Computed values

formula & symmetry & case & functional & remark & result \\
\hline
metal-ferroelectric-metal stack of (001)-oriented P4mm PbZr$_{0.5}$Ti$_{0.5}$O$_{3}$ and Pt(001) electrodes at zero bias & - & 17 cation planes thick, ending in (Zr,Ti)O2, ordered alloy, fcc Pt strained to fit the film, abrupt single-domain model & LDA on r2SCAN+rVV10 geometries & the same calculation in HSE06 missed its lab check & electron barrier (interface that the polarization points away from) 1.17 eV; electron barrier (interface that the polarization points toward) 0.76 eV; hole barrier (interface that the polarization points away from) 1.17 eV; hole barrier (interface that the polarization points toward) 1.57 eV \\
aqueous OH⁻ etch step on SiN_x (cage cluster Si$_{4}$(NH)$_{6}$, Si-N bond broken at corner Si(OH)-NH, other corners H-passivated) & - & 3 additional explicit water molecules, 1 M etchant, associative mechanism & B3LYP-D4/C-PCM & this method missed its lab check; ωB97M-V's Si-N barriers are far below those from measured etch rates & Gibbs energy rise at 25 °C (between the two points that set ωB97M-V's barrier) 70.0 kJ/mol \\
gas-phase reaction GeHI3 → GeI3 + H & - & - & PBE0-D3(BJ) & - & Ge-H distance to the leaving ligand in the reactant 1.524 Å; total Wiberg-Mayer bond order to the leaving ligand 0.88; relaxed force constant of the bond that breaks 271 N/m; Bader charge on the leaving ligand in the reactant -0.27 e; electronic dissociation energy to unrelaxed fragments 296 kJ/mol \\
N2 on Te's site in free-standing monolayer 2H-MoTe2 & - & - & r2SCAN+rVV10 & such values missed their lab check & transition level above valence band (0/-1) 0.95 eV; transition level below conduction band (0/-1) 0.23 eV; transition level relative to the vacuum level (0/-1) -4.13 eV \\
non-crystalline Si$_{4}$O$_{5}$N$_{2}$ & - & reaction Si-O + NH3 → Si-NH2 + H-O of one molecule with one Si-O bond, attack at the Si of one SiO3N1 unit, 1.62 Å bond taken as typical, leaving O shared by 2 Si with a bridging angle of 124° & rev-vdW-DF2 on r2SCAN+rVV10 geometries & the same calculation in r2SCAN+rVV10 missed its lab check on reaction energies; a learned potential made the glass; other bonds change too; the attacked bond doesn't fully break & reaction energy (from the free gas and the empty glass, negative if favourable) 1.35 eV \\
amorphous In-Ga oxide (In:Ga = 1:1) & - & Ga atom (neighbours O at 1.86, 1.88, 1.90, 1.98 and 1.98 Å; nearest metal Ga at 2.88 Å; 3.92 Å from the defect) at an O vacancy (charge +2; the missing O was bonded to 2 In and 1 Ga; nearest metals In at 2.1 Å, In at 2.7 Å, Ga at 3.0 Å, Ga at 3.1 Å and Ga at 3.2 Å) & HSE06 on r2SCAN geometries & such values missed their lab check; a learned potential made the glass; includes a lasting rearrangement of the glass & quadrupole coupling C_Q of ⁷¹Ga 11.8 MHz; field-gradient asymmetry η 0.81 \\
amorphous phase of In-Ga-Zn-O with 1:1:2 cation stoichiometry & - & Zn atom (bonded to 4 O; 3.85 Å from the defect) at an O vacancy holding two H (charge +2; as one H on metal and a hydroxyl; the missing O was bonded to 1 In and 3 Zn; nearest metals Zn at 2.0 Å, Zn at 2.0 Å, In at 2.1 Å, Zn at 2.4 Å and Zn at 3.6 Å) & LAK on r2SCAN geometries & such values missed their lab check; a learned potential made the glass & quadrupole coupling C_Q of ⁶⁷Zn 25.9 MHz \\
amorphous phase of In-Ga-Zn-O with 10:1:1 cation stoichiometry & - & O atom (bonded to 3 In; 2.51 Å from the defect) (the lower in coupling of 2 such) at an O vacancy holding two H (charge 0; as two H on metals; the missing O was bonded to 3 In; nearest metals In at 1.7 Å, In at 2.3 Å, In at 2.3 Å, In at 3.1 Å and In at 3.6 Å) & DFT (r2SCAN) & such values missed their lab check; a learned potential made the glass & quadrupole coupling C_Q of ¹⁷O 4.10 MHz; field-gradient asymmetry η 0.71 \\
Si (silicon) & - & substitutional Cl dopant (ClSi), lowest formation energy configuration for each q & hybrid DFT (HSE06) & the spin is unsure & relaxation volume (charge +1, Fermi level at the valence band top) 10.9 Å³; relaxation volume (charge +1, Fermi level at the conduction band bottom) 8.0 Å³; slope of the formation energy with tensile biaxial strain in the (001) plane (charge +1, Fermi level at the valence band top, minimum over orientations) -111 meV/%; slope of the formation energy with tensile biaxial strain in the (001) plane (charge +1, Fermi level at the valence band top, maximum over orientations) -28 meV/%; slope of the formation energy with tensile strain under uniaxial stress along [110] (charge +1, Fermi level at the valence band top, minimum over orientations) -52 meV/%; slope of the formation energy with tensile strain under uniaxial stress along [110] (charge +1, Fermi level at the valence band top, maximum over orientations) 13 meV/% \\
surface dissociation step Al(C$_{2}$H$_{5}$)Cl$_{2}$* + * → Al(C$_{2}$H$_{5}$)Cl* + Cl* on Al/Ir-terminated IrAl(110) & - & - & r2SCAN+rVV10//rev-vdW-DF2 & this method puts whole depositions too far uphill & reaction energy (each species adsorbed separately) 0.06 eV \\
anatase TiO$_{2}$ supercell of 8 formula units with 1 Ti replaced by Pb and 2 H added interstitially & - & energetically preferred among sampled configurations, mechanically free, P2 structure & DFT-PBEsol & not checked against measurements & lowest zone-center optical phonon (26-atom cell, no LO-TO splitting) 53 cm-1; highest zone-center optical phonon (26-atom cell, no LO-TO splitting) 3284 cm-1 \\
Ru(0001)-p(2×2)-O (θ = 1/4, hcp sites) & - & C atom (bonded to H, O and 2 C) of intact adsorbed AlMe2(OiPr), adsorbate coverage of 0.99 per nm² & RPBE ΔSCF on r2SCAN+rVV10 geometries & not checked against measurements & core-level C 1s binding-energy shift (relative to C bonded to H, O and 2 C in gaseous AlMe2(OiPr), after adding the adsorbate-free surface's work function) -1.28 eV \\
HfO2 & P21/c & baddeleyite structure, axes a < b < c, β = 100°, in compression along [001], other stresses relaxed & DFT (r2SCAN) & the structure may change to another form before the highest stress; past the first instability in r2SCAN & transverse strain (along [010], at 26% compressive strain) 6.9 %; transverse strain (along [010], at 27% compressive strain) 7.8 %; transverse strain (along [010], at 28% compressive strain) 8.7 %; transverse strain (along [010], at 30% compressive strain) 10.3 % \\
second intermediate in the aqueous cleavage of the Sb-O bond of Sb(OH)2-OSb(OH)2 (a cluster model of the native oxide of a III-V compound of Sb) by HF & - & 3 further explicit waters, etchant at 1 mol/L, associative path; at this point: adduct & B3LYP-D4/C-PCM & - & Sb-O distance (bond to the leaving group) 2.329 Å; Sb-F distance (new bond) 2.075 Å; angle between the new bond and the bond to the leaving group 160 degrees \\
a Si dangling bond (backed by three O) near the interface of SiO2 on the polar faces of 4H-SiC & - & 4.6 Å into the amorphous SiO2 from interface 1, the Si face, (0001), of 4H-SiC against SiO2, total charge 0, reaction: Si• + HCl → Si-Cl + H & r2SCAN+rVV10 + transition-state theory with a kT/h prefactor & one path at one site in one model; not checked against measurements & log10 of the zero-point-corrected forward rate per second (at 125 °C) 9.0; log10 of the zero-point-corrected forward rate per second (at 400 °C) 10.8; log10 of the zero-point-corrected reverse rate per second (at 125 °C) 4.8; log10 of the zero-point-corrected reverse rate per second (at 400 °C) 8.3 \\
WCl$_{5}$ adsorbate on the clean (0001) surface of cobalt & - & molecularly adsorbed at 1.19 per nm² & r2SCAN+rVV10 & this method missed its lab check & adsorption energy (negative if bound) -4.20 eV \\
amorphous phase of In-Ga-Zn-O with 3:1:2 cation stoichiometry & - & In atom (neighbours O at 2.13, 2.13, 2.20, 2.24, 2.25 and 2.26 Å; nearest metal Zn at 2.92 Å; 3.12 Å from the defect) at interstitial H (charge 0; as H on metal; nearest metals In at 2.4 Å, Zn at 2.7 Å, Zn at 2.8 Å, Zn at 3.0 Å and In at 3.1 Å) & HSE06 on r2SCAN geometries & a learned potential made the glass; the structure isn't a minimum in HSE06; this method's Ga and In couplings were 30 to 70% too small in two measured radicals; the isotropic part lacks core polarization; this form is never the stable one in HSE06 & isotropic ¹¹⁵In hyperfine coupling -28.4 MHz; principal ¹¹⁵In hyperfine value (smallest in size) -27.9 MHz; principal ¹¹⁵In hyperfine value (middle in size) -28.3 MHz; principal ¹¹⁵In hyperfine value (largest in size) -29.1 MHz \\
NiSi (nickel monosilicide) & Pnma & (100) cleavage, MnP-type structure, axes b < a < c, cut between atomic planes 0.87 Å apart, with Ni outermost on one side and Si on the other & RPBE on rescaled r2SCAN geometries & not checked against measurements; may be of another magnetic state & relaxed work of separation (both faces together, in the 1×1 cell) 3.89 J/m² \\
dissociative electron attachment to gas-phase As(CF$_{3}$) giving As⁻ + CF$_{3}$ & - & - & CCSD(T)//ωB97X-D3(BJ) & not checked against measurements & thermochemical threshold energy at 0 K 1.52 eV \\
bixbyite In2O3 & Ia-3 & Ga on In's site next to interstitial H, in its lowest form at each charge & DD-r2SCAN & not checked against measurements & lowest principal value of the elastic dipole (positive if it expands the crystal) (charge +1, Fermi level at the valence band top) -7.0 eV; middle principal value of the elastic dipole (positive if it expands the crystal) (charge +1, Fermi level at the valence band top) -5.1 eV; highest principal value of the elastic dipole (positive if it expands the crystal) (charge +1, Fermi level at the valence band top) -2.7 eV \\
BaAg$_{5}$ & P6/mmm & - & DFT-PBEsol & not checked against measurements & electron-phonon coupling constant λ 0.464; transport electron-phonon coupling constant λ_tr (along a) 0.508; transport electron-phonon coupling constant λ_tr (along c) 0.563; logarithmic average phonon energy ω_log 8.02 meV \\
YAl$_{3}$N$_{4}$ & Cm & W dopant on an Y site (WY), chemically ordered alloy, elemental reservoirs (Δμ$_{i}$ = 0 for all species) & rev-vdW-DF2 with HSE06 band edges & not checked against measurements & formation energy with Fermi level in mid gap 2.24 eV; most stable charge with Fermi level in mid gap 2 e \\
a-Ga-Zn-O (cation ratio Ga:Zn = 1:2) & - & Zn atom (bonded to 4 O; 4.00 Å from the defect) at an O vacancy holding two H (charge 0; as two H on metals; the missing O was bonded to 2 Ga and 1 Zn; nearest metals Ga at 1.8 Å, Zn at 2.0 Å, Zn at 2.5 Å, Zn at 2.6 Å and Zn at 3.5 Å) & DFT (r2SCAN) & such values missed their lab check; a learned potential made the glass; includes a lasting rearrangement of the glass & quadrupole coupling C_Q of ⁶⁷Zn 21.3 MHz; field-gradient asymmetry η 0.34 \\
R3m phase of InGaZnO$_{4}$ with thallium impurities occupying 6.25% of the indium lattice sites (7.7×10²⁰ per cm³) & - & crystalline, separate Ga and Zn layers, periodic dopants (q = 0), undoped r2SCAN cell, w/o SOC & LAK on r2SCAN geometries & not checked against measurements & shift of the valence band edge on doping (aligned at the host's cores) 0.003 eV; spectral weight kept by the valence band edge 100 %; share of the valence band edge on Tl 0.1 %; shift of the conduction band edge on doping (aligned at the host's cores) -0.080 eV; spectral weight kept by the conduction band edge 98 %; share of the conduction band edge on Tl 5.4 % \\
MeCHO adsorbed on amorphous SiO2 with 4.1 Si-CH3 per nm² & - & coverage 0.69 per nm², reacted: C3H7O (with CH3 from the surface, on Si) & ωB97M-V//r2SCAN+rVV10 & not checked against measurements; one small patch, and a learned potential made the glass; other products may be lower & reactive adsorption energy from the gas (negative if exothermic) -1.97 eV \\
a Ge vacancy near the interface of pseudomorphic Si0.75Ge0.25 on Si(001) & - & 2.1 Å into the Si0.75Ge0.25 from interface 1, at a site bonded to 4 Si & hybrid DFT (HSE06) & one site in one model; shallow levels aren't counted; a nearby site is lower; a lower state of another sort isn't counted & stable charge with the Fermi level at the VBM of Si0.75Ge0.25 0.00 e; stable charge with the Fermi level at the CBM of Si0.75Ge0.25 -2 e \\
bare W(110) slab & - & reaction [C8H20NSi]* + HfCl4 → Cl* + [C8H20NSi]HfCl3* at a full inhibitor layer of butyl(dimethylamino)dimethylsilane (bound by SiMe2(nBu)(NMe2) → SiC8H20N* + ½ H2; 2.0 per nm²), less one molecule per cell,, simulation cell cross-section 1.48 nm² & optB88-vdW//r2SCAN+rVV10 & not checked against measurements & reaction energy (from the separated reactants to the adsorbed products) 0.18 eV \\
amorphous TiO2 with 4.1 OH per nm² & - & reaction O-H* + Hf(NMe2)4 → O-Hf(NMe2)3* + HNMe2 (Hf(NMe2)4 = tetrakis(dimethylamido)hafnium) at a full inhibitor layer of (dimethylamino)trimethylsilane (bound by SiMe3(NMe2) + H* → SiC3H9* + C2H7N; 3.4 per nm²), less one molecule per cell,, 1.46 nm² cell, gas at 10 Pa & transition-state theory on optB88-vdW//r2SCAN+rVV10 & not checked against measurements; one patch of a glass that a learned potential made; with estimated vibrations & log10 of the net rate per site in s⁻¹, ignoring competing reactions (150 °C) 4.1; log10 of the net rate per site in s⁻¹, ignoring competing reactions (250 °C) 3.8; log10 of the net rate per site in s⁻¹, ignoring competing reactions (350 °C) 2.4 \\
interstitial hydrogen near the 4H-SiC(0001)/Al$_{2}$O$_{3}$ interface & - & 4.9 Å into the amorphous Al2O3 from interface 1, the Si face, (0001), of 4H-SiC against Al2O3, bonded to 1 O at charge +1, bonded to 2 Al at charge -1 & hybrid DFT (HSE06) & one site in one model & net spin moment (charge state 0) 1 μB; intrinsic atomic orbital (IAO) charge of the H atom (charge state 0) 0.06 e; largest Hirshfeld spin of one atom, on H (charge state 0) 0.54 μB \\
(211) twin boundary of C11b MoSi$_{2}$ with an interstitial H atom & - & one segregated atom for every 0.85 nm² of boundary & DFT (r2SCAN) & not checked against measurements & segregation energy from an interstitial site in bulk MoSi2 (negative if bound) (most stable site) -0.71 eV \\
a Si dangling bond (backed by three O) near the interface of SiO2 on Si(001) (model 2) & - & 2.6 Å into the amorphous SiO2 from interface 1, total charge 0, reaction: Si-H + NH3 → Si-NH2 + H2 & r2SCAN + harmonic transition-state theory & one path at one site in one model; only H's modes are counted; no tunnelling; not checked against measurements & kinetic isotope effect on the forward rate, hydrogen over deuterium (at 125 °C) 4.5; kinetic isotope effect on the forward rate, hydrogen over deuterium (at 400 °C) 2.6; kinetic isotope effect on the reverse rate, hydrogen over deuterium (at 125 °C) 1.5; kinetic isotope effect on the reverse rate, hydrogen over deuterium (at 400 °C) 1.8 \\
polar orthorhombic (Pca21) HfO2 with Gd on 6.25% of the cation sites, Sc on 6.25% of the cation sites and compensating vacancies on 3.12% of the O sites & - & stress-free, one quasi-random Hf28Gd2Sc2O62 cell, uniform polarization reversal through the tetragonal structure & r2SCAN+rVV10 & not checked against measurements & switching barrier 48.7 meV per formula unit; energy of the reversed state relative to the start, with the dopants left in place 22.2 meV per formula unit; spontaneous polarization (half the charge switched along c) 44.9 μC/cm² \\